Computed values

RPA@r2SCAN predicts that NaLiTlPO$_4$ (I$\bar{4}$, No. 82) has a ΔE$_f$ of -2.2 eV atom⁻¹.
PBEsol gives Li$_2$InICl$_2$ (I$\bar{4}$2m, No. 121) a ΔE$_f$ of -1.4 eV atom⁻¹.
r2SCAN gives Cs$_2$NaSbClF$_5$ (I4mm, No. 107) a ΔE$_f$ of -2.6 eV atom⁻¹.
PBEsol predicts that Mg$_2$Ni$_3$Si Laves phase has a ΔE$_f$ of -0.5 eV atom⁻¹.